Simulation summary

PBE0-D3(BJ) run on gas-phase reaction Cu(Me-amd)2 + H2O → Cu(OH)(Me-amd) + HMe-amd, Me-amd: N,N'-dimethylacetamidinato (remark: not checked against measurements; the saddle lies below the separated products; the reactants first form a complex; the barrier from the reactants' complex may be much higher) finished: activation enthalpy at 298 K (one step, from separated reactants) = -5.8 kJ/mol, activation entropy at 298 K and 1 bar (one step, from separated reactants) = -162 J/(mol K)
ωB97M-V//ωB97X-D3(BJ) run on gas-phase ligand exchange Ir(acac)(CO)2 + Al(C2H5)3 → Ir(C2H5)(CO)2 + Al(C2H5)2(acac), acac: acetylacetonate (remark: not checked against measurements) finished: activation enthalpy at 298 K (from separated reactants, singlet path) = -20.0 kJ/mol
PBE0-D3(BJ) run on the gas-phase reaction Hf(tBu)(NMe2)3 → HfH(NMe2)3 + Me2C=CH2 (remark: not checked against measurements) finished: activation enthalpy at 298 K (one step) = 138.7 kJ/mol, activation entropy at 298 K and 1 bar (one step) = -5 J/(mol K)
r2SCAN-D4//PBE0-D3(BJ) run on the gas-phase reaction Hf(NEtMe)4 + NH3 → Hf(NH2)(NEtMe)3 + HNEtMe (remark: not checked against measurements; the barrier from the reactants' complex may be much higher) finished: activation enthalpy at 298 K (one step, from separated reactants) = 1.9 kJ/mol
ωB97M-V//PBE0-D3(BJ) run on gas-phase reaction SiH3(CH2SiMe3) → SiH2 + SiMe4 (remark: this method missed its lab check) finished: activation enthalpy at 298 K (one step) = 291.5 kJ/mol, Gibbs energy of activation at 298 K and 1 bar (one step) = 292 kJ/mol, Gibbs energy of activation at 500 K and 1 bar (one step) = 291 kJ/mol, Gibbs energy of activation at 700 K and 1 bar (one step) = 291 kJ/mol
PW6B95-D3(BJ)//ωB97X-D3(BJ) (ωB97X-V for some structures) run on gas-phase oxidative addition Ru(cymene) + H2O → RuH(cymene)(OH), cymene: p-cymene (remark: the same calculation in ωB97M-V missed its lab check on activation energies) finished: activation enthalpy at 298 K (from separated reactants, triplet path) = 34.6 kJ/mol
ωB97M(2)//PBE0-D3(BJ) run on the gas-phase reaction Ge(iBu)4 → GeH(iBu)3 + Me2C=CH2 (remark: not checked against measurements) finished: activation enthalpy at 298 K (one step) = 355.4 kJ/mol
PBE0-D3(BJ) run on the gas-phase reaction AsH2(nPr) → AsH + C3H8 (remark: not checked against measurements; the products need a change of spin) finished: activation enthalpy at 298 K (one step) = 198.4 kJ/mol, activation entropy at 298 K and 1 bar (one step) = 4 J/(mol K)